a shorted capacitor of polar (Pca21) Hf0.5Zr0.5O2 (001) between W(110) electrodes, 8 cation planes thick, ordered alloy, bcc W strained to fit the film, abrupt single-domain model, polarization counted from cubic fluorite, with 1/2 F added for each outermost cation at its top interface, polarized away from the top interface, at the interface that the polarization points away from | r²SCAN+rVV10 (remark: not checked against measurements) | 2D density of O(film)···W(electrode) close contacts 17.7 per nm² | shortest O(film)–W(electrode) distance 2.00 angstrom | avg. contact length, film O to electrode W 2.16 angstrom | 2D density of F(film)···W(electrode) close contacts 3.8 per nm² | shortest F(film)–W(electrode) distance 2.16 angstrom | avg. contact length, film F to electrode W 2.21 angstrom